First-principles data

Formula; Space group; Method; V/N [Å³ per atom]
Zn2Ga3AlO8; R-3m; r2SCAN; 10.1
CsZn4P2As; P4/mmm; HSE06; 22.6